[PBEsol + SOC + Boltzmann transport] melt-quenched TiN thin film on bcc W(110), film areal density 44×10¹⁴ cm⁻², averaged over 2 structural models, A = 114 Å² (remark: the same calculation in r2SCAN missed its lab check; a learned potential made the layer; so thin a layer can crystallize, which makes the result depend on the cell): diffuseness 1 - p of electron scattering (share of drift momentum lost, 0 if specular) = 0.689, added resistivity times thickness per surface of a thick film (averaged over current directions) = 10.86 μΩ cm nm, added resistivity times thickness per surface of a thick film (current along [001]) = 12.80 μΩ cm nm, added resistivity times thickness per surface of a thick film (current along [1-10]) = 8.92 μΩ cm nm
[PBEsol + Boltzmann transport] Ni adatom on CsCl-type NiAl(110), one per surface cell, surface area per cell: 93 Å² (remark: the same calculation in r2SCAN missed its lab check on pure metals): diffuseness 1 - p of electron scattering (share of drift momentum lost, 0 if specular) = 0.353, added resistivity times thickness per surface of a thick film (averaged over current directions) = 4.86 μΩ cm nm, added resistivity times thickness per surface of a thick film (current along [001]) = 4.08 μΩ cm nm, added resistivity times thickness per surface of a thick film (current along [1-10]) = 5.63 μΩ cm nm, diffuse-scattering cross-section per defect = 14.9 Å², rise in resistivity times thickness over the clean surface's, scaled to one defect per nm² = 2.05 μΩ cm nm
[LAK + Boltzmann transport] body-centred cubic tungsten (100) surface carrying one fluorine adatom per surface cell, surface area per cell: 161 Å² (remark: the same calculation in r2SCAN missed its lab check; the bare face reconstructs in this cell): diffuseness 1 - p of electron scattering (share of drift momentum lost, 0 if specular) = 0.502, added resistivity times thickness per surface of a thick film = 11.51 μΩ cm nm, diffuse-scattering cross-section per defect = 22.5 Å², rise in resistivity times thickness over the clean surface's, scaled to one defect per nm² = 5.16 μΩ cm nm
[PBEsol + Boltzmann transport] fluorite CoSi2(110) roughened by a half-monolayer strip of its own atoms between two straight steps, distance between step edges ≈ 15.9 Å, surface repeat unit of 120 Å² (remark: the same calculation in r2SCAN missed its lab check on pure metals; the bare face reconstructs in this cell): diffuseness 1 - p of electron scattering (share of drift momentum lost, 0 if specular) = 0.453, added resistivity times thickness per surface of a thick film (averaged over current directions) = 7.69 μΩ cm nm, added resistivity times thickness per surface of a thick film (current along [1-10], parallel to the steps) = 3.11 μΩ cm nm, added resistivity times thickness per surface of a thick film (current along [001], across the steps) = 12.42 μΩ cm nm
[PBEsol + Boltzmann transport] fcc Ir(111) with 7.8 × 10¹⁴ H atoms/cm², randomly deposited and annealed, 2-sample average, 102 Å² lateral cell (remark: the same calculation in r2SCAN missed its lab check): diffuseness 1 - p of electron scattering (share of drift momentum lost, 0 if specular) = 0.787, added resistivity times thickness per surface of a thick film = 4.62 μΩ cm nm
[PBEsol + Boltzmann transport] hcp Ru(0001) with 14.8 O atoms per nm², deposited at random and annealed, mean of 2 samples, 101 Å² surface cell (remark: the same calculation in r2SCAN missed its lab check): diffuseness 1 - p of electron scattering (share of drift momentum lost, 0 if specular) = 0.523, added resistivity times thickness per surface of a thick film = 3.76 μΩ cm nm
[r²SCAN + Boltzmann transport] Al/Pt-terminated B20 PtAl(100) with a flat, clean surface, cut with its top layer 0.92 Å above the next (Al/Pt) layer, termination variant 1, primitive surface cell (remark: this method missed its lab check on pure metals; leaves out conduction by topological surface states): diffuseness 1 - p of electron scattering (share of drift momentum lost, 0 if specular) = 0.416, added resistivity times thickness per surface of a thick film (averaged over current directions) = 30.06 μΩ cm nm, added resistivity times thickness per surface of a thick film (current along the less resistive of two perpendicular surface axes) = 28.50 μΩ cm nm, added resistivity times thickness per surface of a thick film (current along the more resistive of two perpendicular surface axes) = 31.61 μΩ cm nm, diffuseness 1 - p of electron scattering (share of drift momentum lost, 0 if specular) (before relaxation) = 0.395, added resistivity times thickness per surface of a thick film (if it were fully diffuse) = 72.28 μΩ cm nm
[LAK + Boltzmann transport] fluorite AuAl2(110) with 16.3 O atoms per nm², deposited at random and annealed, 2-sample average, 153 Å² lateral cell (remark: the same calculation in r2SCAN missed its lab check on pure metals; the bare face reconstructs in this cell): diffuseness 1 - p of electron scattering (share of drift momentum lost, 0 if specular) = 0.903, added resistivity times thickness per surface of a thick film (averaged over current directions) = 16.04 μΩ cm nm, added resistivity times thickness per surface of a thick film (current along [1-10]) = 16.18 μΩ cm nm, added resistivity times thickness per surface of a thick film (current along [001]) = 15.90 μΩ cm nm